First-principles data

With DFT (r2SCAN), we obtain for PrSb5O12 [R-3m] a formation energy of -1.9 eV/atom.
With r2SCAN+U, we obtain for Ca16Fe5Ti11O47 [P1] a formation energy of -3.1 eV/atom.
With r2SCAN+rVV10, we obtain for Ta3TeBr4Cl3 [P3m1] a formation energy of -1.2 eV/atom.
Calculations on cubic Sc$_4$Ir$_7$Ge$_6$ [Im-3m] with DFT (r2SCAN) yield a formation energy of -0.9 eV/atom.
Calculations on Ti3FeAl3Si2 [P-62m] with DFT (r2SCAN) yield a formation energy of -0.5 eV/atom.
Calculations on orthorhombic Tl$_2$CuI$_3$ [Pnnm] with r2SCAN+rVV10 yield a formation energy of -0.6 eV/atom.
Calculations on monoclinic TiPt$_3$Al [C2/c] with DFT (r2SCAN) yield a formation energy of -1.0 eV/atom.
With DFT (r2SCAN), we obtain for Ni3Pt [I4/mmm] a formation energy of -0.1 eV/atom.